Compound, Space group, Functional, Volume [Å^3/atom]
CuAl6, R-3, WC, 15.5